DFT results

compound & system & functional & remark & result \\
\hline
amorphous SiO$_2$ surface with an OH density of 4.1 nm⁻² & pentakis(dimethylamido)tantalum adsorbed on a full inhibitor layer of (dimethylamino)trimethylsilane (bound by SiMe3(NMe2) + H* → SiC3H9* + C2H7N; 2.8 per nm²), less one molecule per cell,, 1.45 nm² cell, gas at 10 Pa & transition-state theory on HSE06-D3(BJ)//r²SCAN+rVV10 & not checked against measurements; one patch of a glass that a learned potential made; the slab has a lower form; with estimated vibrations & log₁₀ of the equilibrium fractional surface coverage of the undissociated molecule at 250 °C, reactions excluded -9.0 \\
bare Cu(111) & tricarbonyl(trimethylenemethane)ruthenium adsorbed on a full inhibitor layer of aniline (bound by aniline → C6H6N* + ½ H2; 5.4 per nm²), 1.48 nm² cell, gas at 10 Pa & transition-state theory on r²SCAN+rVV10 & not checked against measurements; with estimated vibrations & log₁₀ of the equilibrium fractional surface coverage of the undissociated molecule at 250 °C, reactions excluded -10.9 \\
W (110), bare & HfCl4 adsorbed on a full inhibitor layer of thiophene (bound by thiophene → C4H4S*; 2.7 per nm²), 1.48 nm² cell, gas at 10 Pa & transition-state theory on rev-vdW-DF2//r²SCAN+rVV10 & not checked against measurements; with estimated vibrations & log₁₀ of the equilibrium fractional surface coverage of the undissociated molecule at 250 °C, reactions excluded -8.6 \\
a-Si$_3$N$_4$ with 4.3 NH$_2$/nm² and 4.3 NH/nm² & RuO4 adsorbed on a full inhibitor layer of butanal (bound by butanal → C4H8O*; 0.9 per nm²), 1.16 nm² cell, gas at 10 Pa & transition-state theory on optB88-vdW//r²SCAN+rVV10 & not checked against measurements; one patch of a glass that a learned potential made; the slab has a lower form; with estimated vibrations & log₁₀ of the equilibrium fractional surface coverage of the undissociated molecule at 250 °C, reactions excluded -4.3 \\
amorphous HfO2 with 6.7 OH per nm² & MoO2Cl2 adsorbed on a full inhibitor layer of acetylacetone (enol) (bound by Hacac + OH* → C5H7O2* + H2O; 3.3 per nm²), 1.19 nm² cell, gas at 10 Pa & transition-state theory on optB88-vdW//r²SCAN+rVV10 & not checked against measurements; one patch of a glass that a learned potential made; with estimated vibrations & log₁₀ of the equilibrium fractional surface coverage of the undissociated molecule at 400 °C, reactions excluded -7.6 \\
Ru (0001), bare & HfCl4 adsorbed on a full inhibitor layer of aniline (bound by aniline → C6H6N* + ½ H2; 1.9 per nm²), less one molecule per cell,, 1.57 nm² cell, gas at 10 Pa & transition-state theory on rev-vdW-DF2//r²SCAN+rVV10 & not checked against measurements; with estimated vibrations & log₁₀ of the equilibrium fractional surface coverage of the undissociated molecule at 250 °C, reactions excluded 0.0 \\
bare TiN(100) slab & MoCl5 adsorbed on a full inhibitor layer of benzenethiol (bound by PhSH → C6H5S* + ½ H2; 2.8 per nm²), less one molecule per cell,, 1.78 nm² cell, gas at 10 Pa & transition-state theory on r²SCAN+rVV10 & not checked against measurements; the inhibitors move aside, over an unknown barrier; with estimated vibrations & log₁₀ of the equilibrium fractional surface coverage of the undissociated molecule at 400 °C, reactions excluded 0.0 \\
amorphous Al$_2$O$_3$ surface with an OH density of 7.2 nm⁻² & MoO2Cl2 adsorbed on a full inhibitor layer of butylamine (bound by BuNH2 + OH* → C4H10N* + H2O; 3.6 per nm²), less one molecule per cell,, 1.11 nm² cell, gas at 10 Pa & transition-state theory on HSE06-D3(BJ)//r²SCAN+rVV10 & not checked against measurements; one patch of a glass that a learned potential made; the slab has a lower form; with estimated vibrations & log₁₀ of the equilibrium fractional surface coverage of the undissociated molecule at 400 °C, reactions excluded -3.8 \\